First-principles data

| Formula | System | Method | Remark | Result |
|---|---|---|---|---|
| isolated Al⁰–Ni⁰ atom pair | lowest-energy state found, with respect to the isolated atoms | scalar-relativistic Hartree-Fock | not checked against measurements | interaction energy (0.2 Å apart) 6967.1 eV; interaction energy (0.25 Å apart) 4446.5 eV; interaction energy (0.3 Å apart) 2903.9 eV; interaction energy (0.35 Å apart) 1959.0 eV; interaction energy (0.4 Å apart) 1370.4 eV; interaction energy (0.45 Å apart) 984.6 eV |
| isolated Sb⁰–Pt⁰ atom pair | lowest-energy state found, with respect to the isolated atoms | scalar-relativistic r²SCAN | not checked against measurements | interaction energy (0.4 Å apart) 8594.9 eV; interaction energy (0.45 Å apart) 5983.3 eV; interaction energy (0.5 Å apart) 4311.5 eV; interaction energy (0.6 Å apart) 2401.2 eV; interaction energy (0.7 Å apart) 1384.3 eV; interaction energy (0.8 Å apart) 820.2 eV |
| isolated S⁰–Sn⁰ atom pair | lowest-energy state found, with respect to the isolated atoms | scalar-relativistic CCSD(T) | not checked against measurements | interaction energy (2 Å apart) -4.205 eV |
| isolated Ni⁰–Zr⁰ atom pair | lowest-energy state found, with respect to the isolated atoms | scalar-relativistic CCSD(T) | not checked against measurements | interaction energy (0.3 Å apart) 7333.4 eV; interaction energy (0.35 Å apart) 4892.1 eV; interaction energy (0.4 Å apart) 3412.6 eV; interaction energy (0.45 Å apart) 2435.0 eV; interaction energy (0.5 Å apart) 1775.2 eV; interaction energy (0.6 Å apart) 997.8 eV |
| an isolated pair of neutral He and I atoms | lowest electronic state found, relative to the separate atoms | scalar-relativistic LDA | not checked against measurements | interaction energy (0.1 Å apart) 7088.3 eV; interaction energy (0.125 Å apart) 4903.8 eV; interaction energy (0.15 Å apart) 3587.7 eV; interaction energy (0.2 Å apart) 2145.6 eV; interaction energy (0.25 Å apart) 1380.9 eV; interaction energy (0.3 Å apart) 923.1 eV |
| an isolated pair of neutral Ar and Ti atoms | lowest electronic state found, relative to the separate atoms | scalar-relativistic PBE0 | not checked against measurements | interaction energy (3 Å apart) 0.148 eV |
| an isolated pair of neutral He and Bi atoms | lowest electronic state found, relative to the separate atoms | scalar-relativistic LDA | not checked against measurements; lacks spin-orbit coupling, which matters here | interaction energy (2 Å apart) 1.239 eV; interaction energy (2.2 Å apart) 0.659 eV; interaction energy (2.4 Å apart) 0.339 eV; interaction energy (2.6 Å apart) 0.166 eV; interaction energy (2.8 Å apart) 0.074 eV; interaction energy (3 Å apart) 0.027 eV |
| isolated In⁰–La⁰ atom pair | lowest-energy state found, with respect to the isolated atoms | scalar-relativistic LDA | not checked against measurements | interaction energy (2.4 Å apart) -0.727 eV; interaction energy (2.6 Å apart) -1.642 eV; interaction energy (2.8 Å apart) -2.070 eV |
| isolated N⁰–Lu⁰ atom pair | lowest-energy state found, with respect to the isolated atoms | scalar-relativistic CCSD(T) | not checked against measurements | interaction energy (0.2 Å apart) 7930.7 eV; interaction energy (0.25 Å apart) 4817.7 eV; interaction energy (0.35 Å apart) 2104.1 eV; interaction energy (0.4 Å apart) 1447.2 eV; interaction energy (0.45 Å apart) 1022.1 eV; interaction energy (0.5 Å apart) 740.6 eV |
| homonuclear pair of neutral xenon atoms in isolation | lowest-energy state found, with respect to the isolated atoms | scalar-relativistic LDA | the same calculation in r2SCAN missed its lab check on noble gases' repulsion below 80 eV | interaction energy (0.8 Å apart) 815.9 eV; interaction energy (0.9 Å apart) 531.2 eV; interaction energy (1 Å apart) 352.9 eV; interaction energy (1.1 Å apart) 242.2 eV; interaction energy (1.2 Å apart) 171.2 eV; interaction energy (1.3 Å apart) 123.5 eV |
| isolated H⁰–Ar⁰ atom pair | lowest-energy state found, with respect to the isolated atoms | scalar-relativistic ωB97M-V | not checked against measurements | interaction energy (0.6 Å apart) 40.00 eV; interaction energy (0.7 Å apart) 23.80 eV; interaction energy (0.8 Å apart) 14.82 eV; interaction energy (0.9 Å apart) 9.781 eV; interaction energy (1 Å apart) 6.814 eV; interaction energy (1.1 Å apart) 4.957 eV |
| an isolated pair of neutral Se and Au atoms | lowest electronic state found, relative to the separate atoms | scalar-relativistic MP2 | not checked against measurements | interaction energy (1.1 Å apart) 136.0 eV; interaction energy (1.2 Å apart) 84.25 eV; interaction energy (1.3 Å apart) 52.05 eV; interaction energy (1.4 Å apart) 31.73 eV; interaction energy (1.5 Å apart) 18.76 eV; interaction energy (1.6 Å apart) 10.44 eV |
| an isolated pair of neutral Ga and Au atoms | lowest electronic state found, relative to the separate atoms | scalar-relativistic LDA | not checked against measurements | interaction energy (1.4 Å apart) 27.41 eV; interaction energy (1.5 Å apart) 15.57 eV; interaction energy (1.6 Å apart) 7.988 eV; interaction energy (1.8 Å apart) 0.069 eV; interaction energy (2 Å apart) -2.999 eV; interaction energy (2.2 Å apart) -3.999 eV |
| isolated Pd⁰–Sn⁰ atom pair | lowest-energy state found, with respect to the isolated atoms | scalar-relativistic LDA | not checked against measurements | interaction energy (1.4 Å apart) 41.60 eV; interaction energy (1.5 Å apart) 24.98 eV; interaction energy (1.6 Å apart) 14.08 eV; interaction energy (1.8 Å apart) 2.560 eV; interaction energy (2 Å apart) -1.996 eV; interaction energy (2.2 Å apart) -3.514 eV |
| isolated Mn⁰–Y⁰ atom pair | lowest-energy state found, with respect to the isolated atoms | scalar-relativistic MP2 | not checked against measurements; less sure, as one determinant describes the pair poorly; far from CCSD(T), as second order isn't enough | interaction energy (1.6 Å apart) -0.705 eV; interaction energy (1.8 Å apart) -0.433 eV |
| isolated C⁰–Na⁰ atom pair | lowest-energy state found, with respect to the isolated atoms | scalar-relativistic CCSD(T) | not checked against measurements | interaction energy (1.3 Å apart) 6.664 eV; interaction energy (1.4 Å apart) 4.522 eV; interaction energy (1.5 Å apart) 2.383 eV; interaction energy (1.6 Å apart) 0.828 eV; interaction energy (1.8 Å apart) -0.980 eV; interaction energy (2 Å apart) -1.724 eV |
| an isolated pair of neutral Al and Cu atoms | lowest electronic state found, relative to the separate atoms | scalar-relativistic Hartree-Fock | not checked against measurements | interaction energy (1.1 Å apart) 34.92 eV; interaction energy (1.2 Å apart) 22.67 eV; interaction energy (1.3 Å apart) 15.06 eV; interaction energy (1.4 Å apart) 10.15 eV; interaction energy (1.5 Å apart) 6.864 eV; interaction energy (1.6 Å apart) 4.615 eV |
| isolated S⁰–Lu⁰ atom pair | lowest-energy state found, with respect to the isolated atoms | scalar-relativistic Hartree-Fock | not checked against measurements | interaction energy (0.6 Å apart) 859.5 eV; interaction energy (0.7 Å apart) 505.1 eV; interaction energy (0.8 Å apart) 314.5 eV; interaction energy (0.9 Å apart) 198.8 eV; interaction energy (1 Å apart) 126.3 eV; interaction energy (1.1 Å apart) 81.60 eV |
| isolated H⁰–Sr⁰ atom pair | lowest-energy state found, with respect to the isolated atoms | scalar-relativistic LDA | not checked against measurements | interaction energy (0.25 Å apart) 501.7 eV; interaction energy (0.3 Å apart) 343.5 eV; interaction energy (0.35 Å apart) 248.2 eV; interaction energy (0.4 Å apart) 185.3 eV; interaction energy (0.45 Å apart) 140.8 eV; interaction energy (0.5 Å apart) 108.0 eV |
| isolated Mo⁰–Lu⁰ atom pair | lowest-energy state found, with respect to the isolated atoms | scalar-relativistic ωB97M-V | not checked against measurements | interaction energy (1.4 Å apart) 29.49 eV; interaction energy (1.5 Å apart) 17.56 eV; interaction energy (1.6 Å apart) 10.23 eV; interaction energy (1.8 Å apart) 2.873 eV; interaction energy (2 Å apart) 0.142 eV; interaction energy (2.2 Å apart) -0.689 eV |
| an isolated pair of neutral Cd and W atoms | lowest electronic state found, relative to the separate atoms | scalar-relativistic r²SCAN | not checked against measurements | interaction energy (0.9 Å apart) 423.2 eV; interaction energy (1 Å apart) 262.8 eV |
| isolated Nb⁰–Re⁰ atom pair | lowest-energy state found, with respect to the isolated atoms | scalar-relativistic ωB97M-V | not checked against measurements | interaction energy (0.35 Å apart) 10310.4 eV; interaction energy (0.4 Å apart) 7074.3 eV; interaction energy (0.45 Å apart) 4952.8 eV; interaction energy (0.5 Å apart) 3489.3 eV; interaction energy (0.6 Å apart) 1848.6 eV; interaction energy (0.7 Å apart) 1056.5 eV |
| isolated Li⁰–K⁰ atom pair | lowest-energy state found, with respect to the isolated atoms | scalar-relativistic Hartree-Fock | not checked against measurements | interaction energy (0.05 Å apart) 11636.5 eV; interaction energy (0.07 Å apart) 7424.8 eV; interaction energy (0.1 Å apart) 4424.6 eV; interaction energy (0.125 Å apart) 3128.7 eV; interaction energy (0.15 Å apart) 2331.4 eV; interaction energy (0.2 Å apart) 1437.0 eV |
| isolated W⁰–Au⁰ atom pair | lowest-energy state found, with respect to the isolated atoms | scalar-relativistic LDA | not checked against measurements | interaction energy (0.45 Å apart) 7675.6 eV; interaction energy (0.5 Å apart) 5376.1 eV; interaction energy (0.6 Å apart) 2731.5 eV; interaction energy (0.7 Å apart) 1501.1 eV; interaction energy (0.8 Å apart) 860.6 eV; interaction energy (0.9 Å apart) 508.4 eV |
| isolated K⁰–Co⁰ atom pair | lowest-energy state found, with respect to the isolated atoms | scalar-relativistic PBE0 | not checked against measurements | interaction energy (0.2 Å apart) 9677.1 eV; interaction energy (0.25 Å apart) 6020.9 eV; interaction energy (0.3 Å apart) 3884.4 eV; interaction energy (0.35 Å apart) 2599.1 eV; interaction energy (0.4 Å apart) 1811.8 eV; interaction energy (0.45 Å apart) 1313.8 eV |
| isolated Ni⁰–W⁰ atom pair | lowest-energy state found, with respect to the isolated atoms | scalar-relativistic MP2 | not checked against measurements; lacks spin-orbit coupling, which matters here; far from CCSD(T), as second order isn't enough | interaction energy (1.3 Å apart) 24.47 eV; interaction energy (1.4 Å apart) 12.60 eV; interaction energy (1.5 Å apart) 5.971 eV; interaction energy (1.8 Å apart) -2.503 eV |
| isolated Mg⁰–Ta⁰ atom pair | lowest-energy state found, with respect to the isolated atoms | scalar-relativistic PBE0 | not checked against measurements | interaction energy (0.25 Å apart) 8332.1 eV; interaction energy (0.3 Å apart) 5292.2 eV; interaction energy (0.35 Å apart) 3517.7 eV; interaction energy (0.4 Å apart) 2439.2 eV; interaction energy (0.45 Å apart) 1742.7 eV; interaction energy (0.5 Å apart) 1266.0 eV |
| isolated Ar⁰–Ca⁰ atom pair | lowest-energy state found, with respect to the isolated atoms | scalar-relativistic PBE0 | not checked against measurements | interaction energy (3 Å apart) 0.259 eV; interaction energy (3.25 Å apart) 0.160 eV; interaction energy (3.5 Å apart) 0.094 eV; interaction energy (3.75 Å apart) 0.050 eV; interaction energy (4 Å apart) 0.023 eV |
| isolated Ga⁰–Cd⁰ atom pair | lowest-energy state found, with respect to the isolated atoms | scalar-relativistic MP2 | not checked against measurements | interaction energy (0.8 Å apart) 427.9 eV; interaction energy (0.9 Å apart) 271.4 eV; interaction energy (1 Å apart) 171.5 eV; interaction energy (1.1 Å apart) 107.0 eV; interaction energy (1.2 Å apart) 67.35 eV; interaction energy (1.3 Å apart) 43.05 eV |
| isolated He⁰–Nb⁰ atom pair | lowest-energy state found, with respect to the isolated atoms | scalar-relativistic ωB97M-V | not checked against measurements | interaction energy (2.2 Å apart) 0.104 eV |
| an isolated pair of neutral As and Tc atoms | lowest electronic state found, relative to the separate atoms | scalar-relativistic r²SCAN | not checked against measurements; r2SCAN's free Tc atom has a configuration that isn't the lowest in CCSD(T) | interaction energy (1 Å apart) 160.9 eV; interaction energy (1.1 Å apart) 102.5 eV; interaction energy (1.2 Å apart) 64.87 eV; interaction energy (1.3 Å apart) 40.75 eV; interaction energy (1.4 Å apart) 24.55 eV; interaction energy (1.5 Å apart) 14.06 eV |
| isolated Ag⁰–Sn⁰ atom pair | lowest-energy state found, with respect to the isolated atoms | scalar-relativistic ωB97M-V | not checked against measurements | interaction energy (0.35 Å apart) 8936.8 eV; interaction energy (0.4 Å apart) 6175.3 eV; interaction energy (0.45 Å apart) 4469.9 eV; interaction energy (0.5 Å apart) 3332.2 eV; interaction energy (0.6 Å apart) 1899.0 eV; interaction energy (0.7 Å apart) 1091.4 eV |